Calculated properties

Calculations on tetragonal At2Cl2Cs2Pb (I4/mmm) with LDA yield a ΔH_f of -1.53 eV/atom.
With vdW-DF-C09, we obtain for orthorhombic AlHg3Zn2 (Cmmm) (remark: doubtful: it relaxed to a cell whose proportions differ from the given one's by over 8%) a ΔH_f of -0.05 eV/atom.
Calculations on orthorhombic BaCdSn (Imm2) with r²SCAN yield a ΔH_f of -0.60 eV/atom.
Calculations on tetragonal SSeTe2Zn4 (I-42m) with PET-MAD-S 1.6 (machine-learned potential) yield a ΔH_f of -0.73 eV/atom.
Calculations on cubic BaPdTe (F-43m) with HSE06 yield a ΔH_f of -1.27 eV/atom.
With PET-OMat-S (machine-learned potential), we obtain for tetragonal Pt3Ti5 (P4/mmm) a ΔH_f of -0.72 eV/atom.
Calculations on rhombohedral Ag3F7Ti (R3m) with LDA (remark: doubtful: it includes the strain energy of another functional's geometry) yield a ΔH_f of -2.16 eV/atom.
With r²SCAN, we obtain for tetragonal As2BeGe (I-42d) a ΔH_f of -0.25 eV/atom.
With PET-MAD-S 1.6 (machine-learned potential), we obtain for tetragonal CuFSbSr (P4/nmm) a ΔH_f of -1.88 eV/atom.
Calculations on Sr4BiTe2Br (I4/mmm) with r2SCAN+D4 yield a ΔH_f of -1.87 eV/atom.
With r2SCAN+D4, we obtain for orthorhombic AgAlSeTe (I212121) (remark: doubtful: it includes the strain energy of another functional's geometry) a ΔH_f of -0.55 eV/atom.
Calculations on rhombohedral GeMg2O6Si (R3) with PBEsol yield a ΔH_f of -2.56 eV/atom.
With LDA, we obtain for Mg4AuCu (I422) a ΔH_f of -0.28 eV/atom.
With PBEsol, we obtain for rhombohedral Cu2SbSn (R3m) a ΔH_f of 0.12 eV/atom.
With OFR2, we obtain for tetragonal OTiY (P4/nmm) a ΔH_f of -1.97 eV/atom.
Calculations on orthorhombic CHf3N2 (Immm) with vdW-DF3-opt2 (remark: doubtful: it includes the strain energy of another functional's geometry) yield a ΔH_f of -1.73 eV/atom.